Computed values

amorphous SiO2 with 4.1 OH per nm², band of the Si-O stretch of O bonded to Hf and Si (mixed with the antisymmetric Hf-O stretch of O bonded to Hf and Si; Si-O stretch of OH bonded to Si; the lower in wavenumber of 2 such; one mode per cell) at the reacting site after the step O-H* + O-HfCl3* → (O)2HfCl2* + HCl (earlier: HfCl4 binds at O-H and loses Cl as HCl), 1.5 nm² cell by r2SCAN+rVV10 (remark: one small patch, and a learned potential made the glass; the product may have lower forms) → mean length of the stretching bonds 1.616 Å, Cartesian force constant between the bond's two atoms (along the bond) 24.8 eV/Å², share of the named motion in the band 39 %
Si(001)-(2×1) surface terminated with hydrogen except at the reaction site, band of the antisymmetric Si-H stretch of SiH3 bonded to Si (2 modes per cell) at the reacting site after the step Si2H6(g) → Si2H5* + H* (at the two atoms of one dimer (bare Si and bare Si)), 2.4 nm² cell by DFT (PBEsol) (remark: the product may have lower forms) → mean length of the stretching bonds 1.500 Å